{"formula": "CaAlSn", "sg": "P63/mmc", "xc": "r2SCAN", "bulk modulus B_0 [GPa]": 47}
{"formula": "tetragonal ZrMoGe", "sg": "I4/mmm", "xc": "r2SCAN", "bulk modulus B_0 [GPa]": 165}
{"formula": "monoclinic Ca2Pd2Al", "sg": "C2/c", "xc": "r2SCAN", "bulk modulus B_0 [GPa]": 67}
{"formula": "zinc-blende cadmium(II) telluride", "sg": "F-43m", "xc": "r2SCAN+rVV10", "bulk modulus B_0 [GPa]": 42, "experiment": "bulk modulus 42 GPa (zincblende)"}
{"formula": "rhombohedral Ba2MnTiO6", "sg": "R3m", "xc": "r2SCAN", "bulk modulus B_0 [GPa]": 131}
{"formula": "TlLuTe2", "sg": "R-3m", "xc": "r2SCAN", "bulk modulus B_0 [GPa]": 35}
{"formula": "trigonal lanthanum oxyselenide", "sg": "P-3m1", "xc": "r2SCAN", "bulk modulus B_0 [GPa]": 97}
{"formula": "Gd2Zn6Ge3", "sg": "P-62m", "xc": "PBE", "bulk modulus B_0 [GPa]": 75}
{"formula": "HeLaOBr", "sg": "P4/nmm", "xc": "r2SCAN+rVV10", "bulk modulus B_0 [GPa]": 15}
{"formula": "tetragonal CoGa3", "sg": "P42/mnm", "xc": "r2SCAN", "bulk modulus B_0 [GPa]": 113}
{"formula": "hexagonal SrLa2Hg6", "sg": "P6/mmm", "xc": "r2SCAN", "bulk modulus B_0 [GPa]": 52}
{"formula": "monoclinic antimonic oxide", "sg": "C2/c", "case": "non-spin-polarized", "xc": "r2SCAN+U", "bulk modulus B_0 [GPa]": 151}